{"formula": "Be₃SiAs₂Se₂", "sg": "Pmc2₁", "case": "(010)-oriented surface", "xc": "r2SCAN", "ionization potential [eV]": 5.39}
{"formula": "CaB2O4", "sg": "Pbcn", "case": "(001) surface", "xc": "r2SCAN", "ionization potential [eV]": 6.49}
{"formula": "CsGe7P15", "sg": "R3m", "case": "(11-20) surface", "xc": "r²SCAN+rVV10", "ionization potential [eV]": 4.69}
{"formula": "ZnI₂Cl", "sg": "C2", "case": "(001)-oriented surface", "xc": "r2SCAN", "ionization potential [eV]": 6.51}
{"formula": "TaNaO₂", "sg": "P2₁/m", "case": "(10-1)-oriented surface", "xc": "r2SCAN", "ionization potential [eV]": 2.14}
{"formula": "ZnPd3O7", "sg": "R-3", "case": "(0001) surface", "xc": "r2SCAN", "ionization potential [eV]": 7.35}
{"formula": "w-BN", "sg": "P6₃mc", "case": "(10-10)-oriented surface", "xc": "r2SCAN", "ionization potential [eV]": 6.64}
{"formula": "Ac₂O₃", "sg": "C2/m", "case": "(201)-oriented surface", "xc": "PBEsol", "ionization potential [eV]": 4.41}